Computed values

Formula, Space group, Case, Method, Remark, Result
reaction Ni(CO)* → Ni* + CO* on Ni-terminated δ-Ni2Si(100) (axes b < a < c), -, -, rev-vdW-DF2, this method missed its lab check, activation barrier from the adsorbed reactant 0.47 eV
P21/c ZrO₂ with 12.5% of the cations replaced by Ge, -, "stress-free, one quasi-random Zr28Ge4O64 cell", r²SCAN+rVV10, the monoclinic phase is strongly distorted, effective coordination number of Ge 4.7; mean bond length of Ge 1.847 Å; effective coordination number of Zr 6.4; mean bond length of Zr 2.127 Å; effective coordination number of O 2.9; mean bond length of O 2.075 Å
Co/Si-terminated CoSi(100) with adsorbed SiCl₃N(CH₃)₂, -, -, optB88-vdW//rev-vdW-DF2, "the same calculation in rev-vdW-DF2 missed its lab check; an adsorbed state has a lower form, perhaps behind a barrier", "adsorption energy (negative if bound) -1.12 eV; formation energy (against CH4(g), NH3(g), SiH4(g), HCl(g) and H2(g)) -2.33 eV"
W(OH)F₄(a) → WOF₄(a) + H(a) on the W(110) facet, -, -, harmonic transition-state theory on rev-vdW-DF2, this method missed its lab check on barriers, "log10 of the forward rate constant in s⁻¹ (200 °C) 7.2; log10 of the forward rate constant in s⁻¹ (300 °C) 8.1; log10 of the forward rate constant in s⁻¹ (400 °C) 8.8; log10 of the backward rate constant in s⁻¹ (300 °C, per site at unit coverages) 0.7"
ScAl7N8, Cm, "interstitial Si, an ordered alloy", HSE06 hybrid DFT, a lower state may be missing; the guest may have taken a host atom's site; a charge may not be stable; this method missed its lab check on levels, zero phonon line (electron capture at charge +3) 2.75 eV; relaxation energy (electron capture at charge +3) 1.58 eV; emission peak if radiative (electron capture at charge +3) 1.17 eV; emission width at 300 K (electron capture at charge +3) 0.72 eV
"double Se vacancy on adjacent sites, one on each face of the sheet, in unsupported monolayer 1T-SnSe₂", -, -, rev-vdW-DF2, such values missed their lab check, transition level above valence band (+2/+1) -0.31 eV; transition level below conduction band (+2/+1) 1.02 eV; transition level relative to the vacuum level (+2/+1) -6.48 eV; transition level above valence band (+1/0) 0.23 eV; transition level below conduction band (+1/0) 0.48 eV; transition level relative to the vacuum level (+1/0) -5.94 eV
V_O–2H complex near the interface of a-SiO₂ on a-InGaZnO₄, -, 1.3 Å into the amorphous InGaZnO4 from interface 1, r2SCAN meta-GGA, one site in one model; one charge is only metastable; the glass itself may hold the carrier; the passivant doesn't stay bonded at the defect; includes a wider rearrangement of the stack; an unsure charge correction; the same calculation in HSE06 missed its lab check, transition level above valence band of amorphous InGaZnO4 (+4/+2) 1.61 eV
added chlorine atom in amorphous Ru₅₀Ta₅₀, -, "in one cell, at the most stable site, with nearby atoms Ru 2.37, Ru 2.48, Ta 2.48, Ru 2.51, Ta 2.62, Ta 2.70 Å away, without zero-point energy", RPBE on rescaled r²SCAN geometries, "not checked against measurements; a site's energy may be too low, if the glass itself settled; a learned potential made the glass", "solution energy at the most stable site (per atom, from Cl2 gas) 1.11 eV"